First-principles data

| compound | symmetry | system | functional | remark | result | experiment |
|---|---|---|---|---|---|---|
| Ca3YPd4 | P4/mmm | - | r2SCAN meta-GGA | - | density 6.10 g/cm³; energy above competing phases 2 meV/atom; cohesive energy 4.08 eV/atom; states at Fermi level 0.33 per eV per atom | - |
| A15 Mo$_3$Si | - | (211) face | DFT (PBEsol) | - | surface energy 3.0 J/m² | - |
| α-Ga$_2$O$_3$ | R-3c | - | r²SCAN+U | - | calculated band gap 3.5 eV | band gap = 5.1 eV (α, corundum) |
| YAlN$_2$ | Pmc2$_1$ | - | HSE06 with spin-orbit coupling where it matters, at 300 K | - | density-of-states mass of the electrons in HSE06 0.34 mₑ | - |
| Cu$_2$In$_2$SeS$_3$ | C2 | - | r²SCAN+rVV10 | - | bulk modulus 74 GPa | - |
| Ac$_5$SiSe$_4$ | I4/m | - | r²SCAN+rVV10 | 80% if the elements aren't told apart | share of the equilibrium shape on its main form of face 50 % | - |
| YSe$_2$ | C2/m | - | r2SCAN meta-GGA | - | formation energy -1.8 eV per atom | - |
| SrGaGe | P63/mmc | (11-28) surface | r²SCAN+rVV10 | - | surface energy 0.8 J/m² | - |
| CrCu$_{63}$ | Fm-3m | - | r2SCAN meta-GGA | - | bulk modulus 161 GPa | - |
| α-SnTe | - | - | r2SCAN meta-GGA | - | magnetic moment 0.0 μB per atom | - |
| CrFe$_{15}$P$_{64}$ | C2 | - | r2SCAN meta-GGA | the magnetic order is undecided | magnetic moment 0.0 μB per atom | - |
| LaIrIn$_2$ | Cmcm | - | r2SCAN meta-GGA | - | shear modulus 28 GPa; Young's modulus 76 GPa | - |
| Ag$_2$HgSe$_2$ | C2/m | - | optB86b-vdW | - | volume 25 Å³ per atom | - |
| weberite-type La$_3$TaO$_7$ | - | - | B3LYP | - | formation energy -3.7 eV per atom | - |
| Li$_2$C$_2$O$_4$ | P2$_1$/c | - | r2SCAN meta-GGA | - | magnetic moment 0.0 μB per atom | - |
| CuCd$_2$GaTe$_4$ | I-4 | - | HSE06 hybrid DFT | - | calculated least direct gap 1.26 eV | - |
| MgSn2O3 | Pnma | - | r2SCAN meta-GGA | - | density 5.47 g/cm³; energy above competing phases 101 meV/atom; cohesive energy 4.62 eV/atom | - |
| beta-CdP$_2$ | P4$_3$2$_1$2 | cobalt at an interstitial site ($\mathrm{Co_{i}}$) | r2SCAN meta-GGA | - | volume that one added Co atom takes up 22.8 Å³; change of the cell's net moment with one Co atom added 1 μB | - |
| Co$_2$NiGe$_2$ | Pmma | - | DFT (PBEsol) | - | volume 12 Å³ per atom | - |
| LaCu$_5$Sn | Pnma | (101) face | r2SCAN meta-GGA | - | surface energy 1.3 J/m² | - |
| Bi$_4$As$_2$Se$_3$ | P-3m1 | - | r²SCAN+rVV10 | - | density 8.04 g/cm³; energy above competing phases 29 meV/atom; cohesive energy 2.93 eV/atom | - |
| HfTi$_4$N$_4$ | I4/m | - | r2SCAN meta-GGA | - | shear modulus 140 GPa; Young's modulus 352 GPa | - |
| Cu$_7$Ag$_3$ | P4/mmm | - | r2SCAN meta-GGA | - | shear modulus 28 GPa; Young's modulus 80 GPa | - |
| RuBe3 | I4/mmm | (112) surface | r2SCAN meta-GGA | - | work function 4.9 eV | - |